Calculations on a pair made of a Mg vacancy and a Na atom occupying a Mg lattice site in B1 magnesium oxide (charge -1, spin 1, about C2v symmetry, nucleus: Mg with 6 O at 2.04 to 2.15 Å, 2.15 Å from the atom with the most spin, mean of 4 alike) with DD-PBE0 on HSE06 geometries yield an e²qQ/h for ²⁵Mg of 4.80 MHz and a Voronoi spin population of the atom of -0.005 electrons.